First-principles data

## ordered Mg0.25Hg0.75S [Amm2]
SCAN results
remark: doubtful: it includes the strain energy of another functional's geometry
formation energy from the elements: -0.6 eV atom⁻¹